First-principles data

[DFT-r2SCAN] pyrochlore praseodymium stannate: average vibrational frequency of the praseodymium atoms = 136 cm^-1, average vibrational frequency of the tin atoms = 213 cm^-1, average vibrational frequency of the oxygen atoms = 425 cm^-1
[r2SCAN+rVV10] C2H8ONI [P-1, no. 2]: average vibrational frequency of the carbon atoms = 818 cm^-1, average vibrational frequency of the hydrogen atoms = 1720 cm^-1, average vibrational frequency of the oxygen atoms = 437 cm^-1, average vibrational frequency of the nitrogen atoms = 699 cm^-1, average vibrational frequency of the iodine atoms = 57 cm^-1
[DFT-r2SCAN] ErFNaO4P [C2/m, no. 12]: average vibrational frequency of the sodium atoms = 155 cm^-1, average vibrational frequency of the erbium atoms = 145 cm^-1, average vibrational frequency of the phosphorus atoms = 660 cm^-1, average vibrational frequency of the oxygen atoms = 504 cm^-1, average vibrational frequency of the fluorine atoms = 291 cm^-1
[DFT-r2SCAN] Bi2IO4Y [P4/mmm, no. 123]: average vibrational frequency of the yttrium atoms = 171 cm^-1, average vibrational frequency of the bismuth atoms = 111 cm^-1, average vibrational frequency of the oxygen atoms = 380 cm^-1, average vibrational frequency of the iodine atoms = 73 cm^-1